We ran DFT (LDA) on the (10-11) facet of hexagonal Mn2Te3 (manganese telluride) (P63/mcm, No. 193) (4.0 Å thin film) and found that its calculated band gap is 0.0 eV.

We ran DFT-HSE06 on orthorhombic Ca7Pd2Au2 intermetallic (Imm2, No. 44) and found that its calculated band gap is 0.0 eV.

We ran DFT-HSE06 on hexagonal TaSi2(11-20) surface (7.9 Å thin film) and found that its calculated band gap is 0.0 eV. Experimentally, bulk TaSi2 (P6222) has a band gap of 0 eV (a metal, no gap).

We ran DFT-HSE06 on tetragonal Cs2PtF4BrCl (I4mm, No. 107) and found that its calculated band gap is 3.4 eV.

We ran DFT-HSE06 on a (010) film of CoPt3Ni3 (about 7 Å thick (on the ordered crystal's own axes), with Ru for the outermost Pt) and found that its calculated band gap is 0.0 eV.

When La5PAs4 (Immm) is calculated with HSE03+SOC, the calculated band gap is 0.0 eV.

We ran DFT-HSE06 on trigonal BaMo2O6 (barium molybdenum oxide) (P-31m, No. 162) and found that its calculated band gap is 0.0 eV.

We ran DFT-r2SCAN on orthorhombic Mn2B (manganese boride) (Fddd, No. 70) and found that its calculated band gap is 0.0 eV. In experiments on Mn2B (phase not stated), the band gap is 0 eV (a metal, no gap).

When the (110) facet of tetragonal NbIr4Al5 intermetallic (P4/mmm, No. 123) (8.4 Å thin film) is calculated with DFT-HSE06, the calculated band gap is 0.0 eV.

When tetragonal InBN2(110) surface (I-42d, No. 122) (6.3 Å thin film) is calculated with HSEsol, the calculated band gap is 1.6 eV.

We ran r2SCAN+rVV10 on a sheet of HfTiS2Se2 (Pm) (1 layer) and found that its calculated band gap is 0.4 eV.

When the (11-20) facet of trigonal Co2NiCu intermetallic (P3m1, No. 156) (7.4 Å thin film) is calculated with DFT-HSE06, the calculated band gap is 0.0 eV.

We ran HSE06+D3(BJ) on an atomically thin sheet of orthorhombic In2S3 (indium sulfide) (Pbam, No. 55) (1-layer-thick film) and found that its calculated band gap is 3.0 eV. Measurements on bulk In2S3 (β, I41/amd) find a band gap of 2.1 eV (indirect).

When orthorhombic Cu2Ga6AsP3Te4 (Fmm2, No. 42) is calculated with DFT-HSE06, the calculated band gap is 1.1 eV.

When monoclinic BaPt2Sb2 (barium platinum antimonide) (C2/m, No. 12) is calculated with vdW-DF2, the calculated band gap is 0.0 eV. As measured, it has a band gap of 0 eV (monoclinic variant of CaBe2Ge2 type, a metal, no gap).

When Ti4Ni3PtGe4 (P-43m) is calculated with GW (G0W0 from r2SCAN), the calculated band gap is 0.8 eV.

We ran DFT-r2SCAN on orthorhombic Pd3In intermetallic (Pmmn, No. 59) and found that its calculated band gap is 0.0 eV.

When the (100) facet of tetragonal PtIn5 intermetallic (I4/mcm, No. 140) (3.5 Å thin film) is calculated with DFT-HSE06, the calculated band gap is 0.0 eV.

We ran HSEsol on the (100) surface of MgZnSe2 (Pmn21) (10.2 Å film) and found that its calculated band gap is 3.2 eV.

When the (001) surface of PbTe2 (Pa-3) (3.8 Å film) is calculated with DFT-HSE06, the calculated band gap is 0.0 eV.

When the (100) facet of tetragonal Pt3Cu4 intermetallic (I4/mmm, No. 139) (6.8 Å thin film) is calculated with HISS, the calculated band gap is 0.0 eV.

We ran DFT-HSE06 on the (110) facet of tetragonal MgTi4Rh5 intermetallic (P4/mmm, No. 123) (8.8 Å thin film) and found that its calculated band gap is 0.0 eV.

When the (11-20) surface of Li2Ba2SbBi (P-6m2) (9.8 Å film) is calculated with DFT-HSE06, the calculated band gap is 1.1 eV.

When orthorhombic Sn2ZnO3 (tin zinc oxide) (Pmn21, No. 31) is calculated with AK13, the calculated band gap is 2.2 eV.